Computed values

r²SCAN+rVV10 gives Ba2AgAlS4 (P21/c, no. 14) a √⟨u_a²⟩ of Ag at 298 K of 0.123 Å, a u_rms(Ag) along b at 298 K of 0.169 Å, an rms vibrational amplitude of silver in the c direction at 298 K of 0.124 Å, a √⟨u_a²⟩ of Ba at 298 K of 0.092 Å, a u_rms(Ba) along b at 298 K of 0.138 Å and an rms vibrational amplitude of barium in the c direction at 298 K of 0.104 Å.
r²SCAN+rVV10 gives MgCd2Se3 (Imm2) (at 300 K) a frequency at 50% cumulative lattice thermal conductivity for 100 nm grains of 38 1/cm and a frequency at 90% cumulative lattice thermal conductivity for 100 nm grains of 95 1/cm.
r2SCAN predicts that Ba2ZnSe2F2 (P-4m2) (remark: signs depend on the cell's orientation) has a NLO coefficient d31 of 3.04 pm/V.
r2SCAN gives Ba2IrO4 (I4/mmm, no. 139) a mean atomic volume of 15.4 Å³ per atom.
r²SCAN+rVV10 gives KCuS (Pnma) (at 300 K) a κph ∥ a of 1.1 W/m·K, a κL along b of 2.7 W/m·K and a LTC along the c-axis of 1.2 W/m·K.
r2SCAN gives Nd3GaO6 (Cmc21, no. 36) (T/K = 600) a lattice contribution to the thermal conductivity along a within one grain of size 100 nm of 1.9 W/m·K, a κL ∥ b (within one 100 nm grain) of 1.7 W/m·K and a lattice thermal conductivity along the c axis within a single 100 nm grain of 2.3 W/m·K.
r²SCAN+rVV10 gives CrV2Se2S4 (Pc, no. 7) a ⟨ωph⟩ of 241 1/cm, a Debye temperature ΘD based on the mean phonon frequency ⟨ω⟩ of 463 K, a widest gap in the phonon density of states of 0 1/cm, a zero-point energy of 44.9 meV/atom and an isochoric specific heat capacity (298 K) of 0.450 J/g·K.
r2SCAN gives CeFe2Si2 (I4/mmm, no. 139) a frequency of the highest phonon mode of 390 1/cm, a ⟨ωph⟩ of 221 1/cm, a Debye temperature ΘD based on the mean phonon frequency ⟨ω⟩ of 423 K, a widest gap in the phonon density of states of 36 1/cm, a zero-point energy of 41.0 meV/atom and an isochoric specific heat capacity (298 K) of 0.364 J/g·K.
r²SCAN + SOC gives negative charge carriers (e⁻) in Y3GaO6 (Cmc21, no. 36) a thermoelectric power (TEP) at room temperature with doping of 1e+18 per cubic centimetre of -401 μV K⁻¹, a thermoelectric power (TEP) at room temperature with doping of 1e+19 per cubic centimetre of -210 μV K⁻¹ and a thermoelectric power (TEP) at room temperature with doping of 1e+20 per cubic centimetre of -68 μV K⁻¹.
r2SCAN gives orthorhombic cesium dihydrogen arsenate (T/K = 300) a median phonon MFP for thermal transport of 6.5 nm, a median group velocity of heat-carrying phonons of 1.9 km/s and a median lifetime of heat-carrying phonons of 3.3 ps.
r2SCAN gives NaAgF4 (I4/mcm, no. 140) an ion-clamped dielectric constant of 2.68, a phonon contribution to the static permittivity of 2.48, a refractive index (RI) of 1.64, a refractive index anisotropy (Δn) of 0.079, a R (below Eg) of 0.058 and a high-frequency polarizability α∞ of 6.77 Å³ per formula unit.
r2SCAN gives BaAgAuS2 (Cmme, no. 67) a √⟨u_a²⟩ of Au at 298 K of 0.125 Å, a u_rms(Au) along b at 298 K of 0.109 Å, an rms vibrational amplitude of gold in the c direction at 298 K of 0.154 Å, a √⟨u_a²⟩ of S at 298 K of 0.133 Å, a u_rms(S) along b at 298 K of 0.129 Å and an rms vibrational amplitude of sulfur in the c direction at 298 K of 0.117 Å.
r²SCAN+rVV10 gives ZrSnO3 (R-3, no. 148) an E_above_hull of 165 meV/atom, a cohesive energy of 6.30 eV atom⁻¹, a density of 4.97 g cm⁻³ and a formation energy E_f calculated with spin–orbit coupling (SOC) of -2.697 eV atom⁻¹.
r²SCAN + SOC predicts that HfSnS3 (Pnma, no. 62) (remark: The undoped crystal's own electrons and holes change the coefficient by 10 μV/K or more up to 10¹⁸ per cm³ at 900 K, and the second set's often at heavier doping and lower temperature too. Those values hang on the gap, and on giving electrons and holes the same relaxation time. r2SCAN usually makes a gap too narrow. HSE06 gives these bands a gap of 1.67 eV) has an a-axis Seebeck coefficient αa (undoped, T = 600 K) of 1075 μV K⁻¹, an a-axis Seebeck coefficient αa (undoped, T = 900 K) of 659 μV K⁻¹, a b-axis Seebeck coefficient αb (undoped, T = 600 K) of -675 μV K⁻¹, a b-axis Seebeck coefficient αb (undoped, T = 900 K) of -485 μV K⁻¹, an undoped c-axis Seebeck coefficient at 600 K of 876 μV K⁻¹ and an undoped c-axis Seebeck coefficient at 900 K of 630 μV K⁻¹.
r2SCAN predicts that chromatite (calcium chromate) has a Frohlich constant for electrons of 3.24, a polaronic binding energy of a conduction electron of 189 meV, a conduction-band polaron mass of 2.8 m_e, an αh of 6.32 and a ⟨ħω_LO⟩ of 56 meV.
r²SCAN+rVV10 predicts that AuI (gold(I) iodide) (P42/ncm, no. 138) (remark: without LO-TO splitting) has a highest optical phonon frequency at Γ of 200 1/cm.
r²SCAN+U gives Mg2CoV2O8 (Cmce, no. 64) (T/K = 600) a κph ∥ a of 4.3 W/m·K, a κL along b of 3.7 W/m·K and a LTC along the c-axis of 4.2 W/m·K.
r2SCAN gives TiCu2 (Cmcm) a per cent change in a-axis length for a unit-cell volume change of 1 per cent of 0.37, an axial strain εb (%) at a volume strain of 1% of 0.27 and a Δc/c (%) per 1% ΔV/V of 0.35.
HSE06 + SOC gives electrons in Tl2PtCl6 (Fm-3m) a thermoelectric power (TEP) at 600 K with doping of 1e+18 per cubic centimetre of -620 μV K⁻¹, a thermoelectric power (TEP) at 600 K with doping of 1e+19 per cubic centimetre of -422 μV K⁻¹, a thermoelectric power (TEP) at 600 K with doping of 1e+20 per cubic centimetre of -230 μV K⁻¹ and a thermoelectric power (TEP) at 600 K with doping of 1e+21 per cubic centimetre of -76 μV K⁻¹.
r2SCAN gives Cu3VSeS3 (R3m) an ε(0) of 7.4.
r²SCAN+rVV10 predicts that ordered Mg0.2Cd0.8Te (R3m, no. 160) has a minimum magnesium–tellurium bond distance d_min of 2.79 Å and a minimum cadmium–tellurium bond distance d_min of 2.82 Å.
r2SCAN predicts that Rb2B12H12 (rubidium dodecahydro-closo-dodecaborate) (Fm-3, no. 202) has a Frohlich constant for electrons of 3.15, a polaronic binding energy of a conduction electron of 58 meV, a conduction-band polaron mass of 1.1 m_e and a ⟨ħω_LO⟩ of 18 meV.
r²SCAN + SOC gives holes in Ca(PF6)F (P-1) (remark: The holes are so heavy that they may hop rather than move in bands, which the calculation assumes) a thermoelectric power (TEP) at 600 K with doping of 1e+18 per cubic centimetre of 866 μV K⁻¹, a thermoelectric power (TEP) at 600 K with doping of 1e+19 per cubic centimetre of 668 μV K⁻¹, a thermoelectric power (TEP) at 600 K with doping of 1e+20 per cubic centimetre of 469 μV K⁻¹ and a thermoelectric power (TEP) at 600 K with doping of 1e+21 per cubic centimetre of 268 μV K⁻¹.
r2SCAN gives BaVO3Cl (Pnma, no. 62) an ε(0) of 12.7.
r²SCAN+U gives Sr2MnGaO5 (Ima2) (at 600 K) a median phonon MFP for thermal transport of 13 nm, a median group velocity of heat-carrying phonons of 3.2 km/s and a median lifetime of heat-carrying phonons of 3.3 ps.
r2SCAN gives BaLu6Ge7O24 (P21/m, no. 11) a Frohlich constant for electrons of 2.15, a polaronic binding energy of a conduction electron of 124 meV, a conduction-band polaron mass of 0.64 m_e and a ⟨ħω_LO⟩ of 56 meV.
r2SCAN predicts that SrZnB2O5 (C2) has a 44 component of the elastic stiffness tensor in Voigt notation of 14.4 GPa, a 55 component of the elastic stiffness tensor in Voigt notation of 40.6 GPa, a 66 component of the elastic stiffness tensor in Voigt notation of 40.7 GPa, a 15 component of the elastic stiffness tensor in Voigt notation of -25.7 GPa, a 25 component of the elastic stiffness tensor in Voigt notation of 11.2 GPa and a 35 component of the elastic stiffness tensor in Voigt notation of 9.2 GPa.
r2SCAN gives LiBF4 (P3121) a maximum Pockels coefficient r_max of 0.09 pm/V, a max. electro-optic FOM (n³r) of 0.20 pm/V and a largest electro-optic n³r normalised to the permittivity along the field of 0.05 pm/V.
r²SCAN and r²SCAN+rVV10 predicts that CdBeTe2 (P-4m2, no. 115) has an ε(0) of 9.9.
HSE06 + SOC predicts that monoclinic germanium arsenide has an intrinsic electron or hole concentration at 600 K of 4.2e+15 per cm³ and an intrinsic electron or hole concentration at 900 K of 2.2e+17 per cm³.
r²SCAN + SOC gives negative charge carriers (e⁻) in Ca3WO6 (tricalcium tungstate) (R-3, no. 148) a thermoelectric power (TEP) at room temperature with doping of 1e+18 per cubic centimetre of -670 μV K⁻¹, a thermoelectric power (TEP) at room temperature with doping of 1e+19 per cubic centimetre of -472 μV K⁻¹, a thermoelectric power (TEP) at room temperature with doping of 1e+20 per cubic centimetre of -276 μV K⁻¹ and a thermoelectric power (TEP) at room temperature with doping of 1e+21 per cubic centimetre of -94 μV K⁻¹.
r²SCAN+U gives Eu2MnSi2O7 (P-421m) a phonon free energy Fph(50 K) of 74 meV/atom, a phonon free energy Fph(100 K) of 71 meV/atom, a phonon free energy Fph(200 K) of 59 meV/atom, a phonon free energy Fph(298 K) of 40 meV/atom, a phonon free energy Fph(600 K) of -52 meV/atom and a phonon free energy Fph(1000 K) of -229 meV/atom.